With HISS, we obtain for V_O+N near the a-Al2O3/ZnO(11-20) interface (0.5 Å into the amorphous Al2O3 from interface 1) (remark: one site in one model; the glass itself may hold the carrier; the defect moves or rebonds away from this site; includes a wider rearrangement of the stack; the same calculation in HSE06 missed its lab check) a Fermi level position above the ZnO VBM where the stable charge state changes between +5 and +3 of 0.81 eV.
Calculations on the 11 O atoms (those within 4 Å of the defect) at an O vacancy (charge 0; the missing O was bonded to 1 Ga and 3 Zn; nearest metals Ga at 1.4 Å, Zn at 1.7 Å, Zn at 1.7 Å, Zn at 2.3 Å and Zn at 3.3 Å) in a-InGaZnO (In:Ga:Zn = 1:1:2) with r2SCAN (remark: not checked against measurements; a learned potential made the glass) yield an initial-state ⟨E_B(defect) − E_B(no defect)⟩ for the O 1s level of the same atoms of 0.03 eV.
Calculations on randomly placed Ag atoms on Al sites in NiAl (space group Pm-3m) (2.8 per 100 lattice sites, or 6% of the Al sites) with LDA on PBEsol geometries yield a g(E_F), electronic density of states per atom at the Fermi level of 0.42 states/(eV atom).
Calculations on polar orthorhombic (Pca21) Hf0.5Zr0.5O2 (clamped to the polar phase's (011) plane at 0% biaxial strain, in its own lowest orientation, one quasi-random Hf16Zr16O64 cell) with r2SCAN (remark: not checked against measurements) yield a smallest pseudocubic lattice constant of 5.051 Å, an intermediate pseudo-cubic cell parameter of 5.078 Å and a largest of the three pseudocubic cell lengths of 5.267 Å.
Calculations on a Ga atom (bonded to 4 O; 3.43 Å from the defect) at interstitial H (charge -1; as a hydroxyl; nearest metals Zn at 2.2 Å, Zn at 2.3 Å, Zn at 2.4 Å, Zn at 2.5 Å and Zn at 2.8 Å) in amorphous Ga-Zn oxide (Ga:Zn = 1:1) with LAK on r2SCAN geometries (remark: such values missed their lab check; a learned potential made the glass; metals trap two of the electrons; includes a lasting rearrangement of the glass) yield a C_Q(⁷¹Ga) of 20.0 MHz.
With r2SCAN+rVV10, we obtain for the reaction Si-O + NH3 → Si-NH2 + H-O of one molecule with one Si-O bond in TiSi2O6 glass (at one 1.64 Å bond picked for a low transition state, with the attacked Si bonded to 4 O, and the leaving O to 1 Si and 1 Ti at an angle of 140° to the bond, in the product) (remark: a learned potential made the glass) a Si–O distance (attacked atom to leaving atom) of 3.27 Å, a distance of the molecule's nitrogen atom from the attacked silicon atom of 1.73 Å, a distance d(N–H) between the molecule's N and the H being transferred of 1.60 Å and an O(leaving)–H(transferred) distance of 1.03 Å.
With harmonic transition-state theory on optB88-vdW//rev-vdW-DF2, we obtain for the reaction SiHOC(CH3)(CHC(CH3)(O))* → acac* + SiH* on Co/Si-terminated CoSi2(110) (acac: acetylacetonate) (remark: the same calculation in rev-vdW-DF2 missed its lab check on barriers; the surface itself rearranges; only an estimate, as no saddle converged) a log10 of the forward rate coefficient in s⁻¹ at 200 °C of 9.3, a log10 of the forward rate coefficient in s⁻¹ at 300 °C of 9.9, a log10 of the forward rate coefficient in s⁻¹ at 400 °C of 10.3 and a log10(k_rev/s⁻¹) at 300 °C, per site at unit coverages of 7.9.
Calculations on Mg replacing Hf next to Ti replacing Hf in baddeleyite-type hafnium dioxide (net spin 0 μB at charge -2 and 1 μB at charge -3) with DD-r2SCAN (remark: the pair isn't bound at some charges; the host also self-traps holes; such values missed their lab check) yield a luminescence band width at 0 K for capture of a hole by the defect with charge -3 of 0.58 eV.
With r2SCAN, we obtain for an In atom (bonded to 6 O at 2.09 to 2.38 Å) in amorphous In-Zn oxide (In:Zn = 1:2) (defect-free, quenched sample 4) (remark: such values missed their lab check, which had only other elements; a learned potential made the glass) a ¹¹⁵In quadrupolar coupling constant C_Q of 215 MHz and a quadrupolar asymmetry of 0.62.
Calculations on an Al atom (bonded to 4 O at 1.72 to 1.85 Å; 2.2 Å from the defect's centre; 2.2 Å into the amorphous Al2O3 from the interface) at an O vacancy (charge +2; 2.1 Å into the amorphous Al2O3 from the interface) in a stack of bilayer of a-Al2O3 on top of a-In3GaZn2O8 with PBEsol ΔSCF on HSE06 geometries (remark: atoms' shifts narrowly missed their lab check; one small model of the interface; includes a wider rearrangement of the stack; atoms move off their sites; the frozen core made Al's shifts 12% off in test molecules) yield an Al 2p CLS vs. mean BE inside defect-free a-Al2O3 of 0.73 eV, an Al 2p initial-state shift with respect to the average binding energy in the interior of the amorphous Al2O3 without the defect of 0.77 eV and an Al 2p final-state shift, referenced to the mean peak position in the interior of the pristine amorphous Al2O3 of -0.04 eV.
With RPBE//rev-vdW-DF2, we obtain for the reaction Ru(chd)(CO)3* + O* → Ru(CO)3* + cyclo[CH(O)CH2CH2CHCHCH]* on Ru(10-15) (chd: 1,3-cyclohexadiene) (remark: the barrier may be far too high, as the path may not begin at the reactant's lowest pose; only an estimate, as no saddle converged) an E_TS − E_IS, with the reactants adsorbed separately as the initial state of 3.26 eV.
Calculations on MoCl5 on fluorinated bixbyite In2O3(111) (3.4 bridging F/nm²) (coverage 0.56 per nm², intact) with RPBE-D3//r2SCAN+rVV10 (remark: not checked against measurements; at best metastable, as a reacted form is lower in r2SCAN+rVV10; a bond of the surface opens) yield an adsorption energy (negative if bound) of -1.61 eV.
Calculations on the Zn interstitial in 4H-carborundum (4H polytype, neutral, averaged over directions) with r2SCAN + T-matrix and Boltzmann transport (remark: this method missed its lab check) yield a lattice heat conductivity for 1 × 10¹⁷ defects per cubic centimetre at 300 K of 426 W/m·K, a phonon thermal conductivity at 300 K and a defect density of 1 × 10¹⁸ cm⁻³ of 408 W/m·K, a κ_L at 300 K with 1 × 10¹⁹ defects/cm³ of 318 W/m·K and a phononic thermal conductivity at 300 K with 1 × 10²⁰ defects per cubic centimeter of 154 W/m·K.
Calculations on the reaction O-H* + SiMe3(NHSiMe3) + MeNH2 → O-SiMe3* + SiMe3(NH2) + MeNH2 (first ligand exchange) on low-cristobalite SiO2(101) carrying 4.9 single (Q³) SiOH groups per 100 Å² (1.63 nm² cell) with r2SCAN+rVV10 (remark: this method missed its lab check on barriers; a higher saddle may lie on the way; a lower path may exist; the saddle covers only a later part of the step) yield an energy barrier relative to the adsorbed reactants of 0.88 eV, a saddle-point energy relative to the reactant asymptote of -0.90 eV and an overall activation energy (maximum energy increase from any state to any later state, including desorption) of 1.04 eV.
With r2SCAN ΔSCF on r2SCAN+rVV10 geometries, we obtain for a surface O atom (bonded to 2 Sn, and to Ga of the adsorbate; 0.7 Å below the adsorbate-free surface's top heavy atom) beside the adsorbed product of the step O-GaEt2* + H2O → O-GaEt(OH)* + C2H6 (earlier: GaEt3 binds at O-H and loses Et as C2H6) on hydroxylated rutile SnO2(110) with 4.7 terminal and 4.7 bridging OH per nm² (coverage 0.78 per nm²) (remark: its lab check passed, but had no case like this; the product may have lower forms) an O 1s core ionization energy (relative to the vacuum level of the surface with no adsorbate, calibrated using one experimental peak) of 536.13 eV, a ΔE_B(O 1s) relative to the substrate line of 0.13 eV, an initial-state term of ΔE_B(O 1s) relative to the substrate line of -0.05 eV and an O 1s core-level shift from the substrate line (final-state part only) of 0.18 eV.
With RPBE on r2SCAN geometries, we obtain for an extra Nb atom in amorphous ZrB2 (relaxed from the largest voids, mean over sites) (remark: not checked against measurements; a learned potential made the glass) a heat of solution relative to bulk Nb of 0.23 eV.
Calculations on an N vacancy in the near-interface region of Si3N4 on polar-face Al0.25Ga0.75N (1.4 Å into the amorphous Si3N4 from interface 2, the N face, (000-1), of Al0.25Ga0.75N against Si3N4, total charge +1, reaction: the N vacancy + H2 → 2 H on its cations) with HSE06 (remark: one path at one site in one model; the bonds that change differ from those named; not checked against measurements) yield an E_a,rev of 1.17 eV.
Calculations on the gas-phase dissociative electron attachment e⁻ + PtCl2(cod) → PtCl(cod) + Cl⁻ (cod: 1,5-cyclooctadiene) with ωB97M-V//ωB97X-D3(BJ) (remark: not checked against measurements) yield a 0 K thermochemical threshold energy of 0.04 eV.
Calculations on 1L AlS (GaSe type) on polar 1L Ga2S3 (α-In2Se3 type) (1×1 on 1×1 cells, the polar layer strained to fit, the polar layer's dipole towards GaSe-type AlS, which lies on its fourfold side) with optB86b-vdW (remark: not checked against measurements) yield a vdW gap d_vdW (atomic plane to atomic plane) of 3.150 Å and a step in the planar-averaged electrostatic potential, upper vacuum minus lower of 1.463 V.
Calculations on the aqueous cleavage of the Si-Si bond of SiF-Si at a corner of a ten-atom cage cut from silicon and capped with H, as on a (111) face (a cluster model of silicon) by HF with H3O⁺ (3 further explicit waters, etchant at 1 mol/L, its parts already together, associative path) with LC-ωPBE-D3(BJ)/SMD//B3LYP-D4 (remark: this method missed its lab check) yield a G(reactant complex) − G(separated reactants) at 25 °C of 30.2 kJ/mol, a Gibbs free energy of the first transition state (Si-F bond formation and H transfer) relative to the separated reactants at 25 °C of 87.6 kJ/mol, a Gibbs free energy of the intermediate (adduct) relative to the separated reactants at 25 °C of 85.1 kJ/mol, a G_TS2 − ΣG(isolated reactants) at 25 °C (cleavage of the Si–Si bond and transfer of H) of 144.2 kJ/mol and a G(product complex) − G(separated reactants) at 25 °C of -43.4 kJ/mol.
Calculations on transition state 2 for aqueous-phase rupture of the Si–O bond by H₂O with H3PO4 assistance in a SiH2(GeH3)-OH cluster representing SiGe (3 further explicit waters, etchant at 1 mol/L, associative path; at this point: Si-O breaks and H transfer) with ωB97M-V/SMD//B3LYP-D4 yield a Wiberg bond index (WBI) for the Si-O bond to the departing group of 0.18, a q_IAO(central Si) of 0.83 e and an IAO charge q(O) of the leaving atom of -0.75 e.
Calculations on a Zn atom (bonded to 5 O; 2.53 Å from the defect) at interstitial H (charge -1; as a hydroxyl; nearest metals Zn at 2.4 Å, Zn at 2.5 Å, In at 2.7 Å, In at 2.8 Å and In at 3.0 Å) in amorphous In-Zn oxide (In:Zn = 2:1) with r2SCAN (remark: such values missed their lab check; a learned potential made the glass; metals trap two of the electrons, and in HSE06 such forms are almost never as stable as charge +1; includes a lasting rearrangement of the glass) yield a ⁶⁷Zn quadrupole coupling C_Q (eQV_zz/h) of 22.6 MHz and a quadrupolar asymmetry of 0.40.
Calculations on an O atom (bonded to 4 In; 3.49 Å from the defect) at an O vacancy holding two H (charge 0; as two H on metals; the missing O was bonded to 2 In and 1 Ga; nearest metals Ga at 1.9 Å, In at 2.0 Å, In at 2.1 Å, In at 3.4 Å and In at 3.8 Å) in In-Ga-O in the amorphous phase (In:Ga at. ratio 2:1) with LAK on r2SCAN geometries (remark: such values missed their lab check; a learned potential made the glass; the structure isn't a minimum in HSE06; includes a lasting rearrangement of the glass) yield a ¹⁷O quadrupole coupling C_Q (eQV_zz/h) of 2.17 MHz.
With RPBE on r2SCAN+rVV10 geometries, we obtain for single V atom on S-deficient freestanding monolayer 1T-PtS2, one S atom removed from the top surface (remark: the same calculation in r2SCAN+rVV10 missed its lab check) a transition-state energy for penetration relative to the free atom of -2.59 eV.
Calculations on Ti on Mg's site next to a vacancy of Mg in MgO (space group Fm-3m) (charge +1, spin 1/2, about Cs symmetry) with PBEsol on HSE06 geometries (remark: HSE06, which gave the structure, may spread the hole too far) yield a total magnesium spin population of -0.01 electrons, a total oxygen spin population of 1.01 electrons and a total titanium spin population of 0.00 electrons.
Calculations on an O atom (bonded to 2 In and 1 Zn; 3.52 Å from the defect) at an O vacancy holding one H (charge +1; as H on metal; the missing O was bonded to 3 In; nearest metals In at 1.9 Å, In at 2.3 Å, In at 2.6 Å, Zn at 3.3 Å and Zn at 3.3 Å) in amorphous In-Zn oxide (In:Zn = 1:1) with r2SCAN (remark: such values missed their lab check; a learned potential made the glass; includes a lasting rearrangement of the glass) yield a ¹⁷O quadrupole coupling C_Q (eQV_zz/h) of 5.28 MHz and a quadrupolar asymmetry of 0.33.
Calculations on GaSe, 4 layers, AbbA CaaC BccB CbbC stacking order (sites lettered from the bottom, anions in capitals) with rev-vdW-DF2 (remark: not checked against measurements) yield an atom-averaged electrostatic potential of layer 2 minus that of layer 1 (counting from the bottom) of 36.7 mV, an atom-averaged electrostatic potential of layer 3 minus that of layer 2 (counting from the bottom) of 24.2 mV and an atom-averaged electrostatic potential of layer 4 minus that of layer 3 (counting from the bottom) of -12.8 mV.
Calculations on F_O in a-InGaZnO4 (at an O site originally bonded to Ga at 1.89 Å, Ga at 1.89 Å, In at 2.20 Å) with r2SCAN (remark: a learned potential made the glass; not checked against measurements; one site in one model; one of its charges may have a lower form; includes a lasting rearrangement of the glass) yield a (+/-) transition level below the conduction band of -0.97 eV.
Calculations on interstitial hydrogen in amorphous indium tantalum oxide (In:Ta = 5:1) (mean over sites) with HISS (remark: a learned potential made the glass; leaves out levels buried in the valence band, so may be too shallow) yield a filled Kohn-Sham level of H relative to the conduction band minimum, charge -1 of -3.08 eV.
Calculations on one Mn adatom on graphene stretched biaxially by 3% with transition-state theory on PBEsol with r2SCAN+rVV10's prefactor (remark: the same calculation in r2SCAN+rVV10 missed its lab check on barriers; a closer site of lower spin may have been missed) yield a per-path rate constant for hopping in the lowest-barrier direction at 25 °C of 2.4e+10 s⁻¹ and a per-path rate constant for hopping in the lowest-barrier direction at 100 °C of 6.2e+10 s⁻¹.
With r2SCAN+rVV10, we obtain for perovskite CaTiO3 where K substitutes for 2 Ca and Nb substitutes for 2 Ti, per 8 formula units (one quasi-random cell, stress-free, space group Cc) (remark: not checked against measurements) an average bond length at the Nb sites of 1.970 Å, a shortest bond distance involving niobium of 1.903 Å, an effective number of neighbours coordinating niobium of 5.8, a largest Nb displacement magnitude u_max from ideal positions of 0.14 Å and a largest O displacement magnitude u_max from ideal positions of 0.51 Å.
With rev-vdW-DF2, we obtain for the Ir(hfac)(CO)2* → Ir(CF3C(O)CC(CF3)O)(CO)2* + H* step on an iridium(111) surface precovered with 6.2 CH3 per nm² (1.61 nm² cell, hfac: hexafluoroacetylacetonate) (remark: the barrier may be too high, as the path starts above the reactants' lowest state) a length of the breaking C-H bond in the transition state of 1.52 Å, an abs(ν_imag) at the TS, rigid slab of 781 cm-1, a net Bader charge of the adsorbate at the transition state of -0.70 e and a zero-point vibrational energy correction to the forward reaction barrier of -0.19 eV.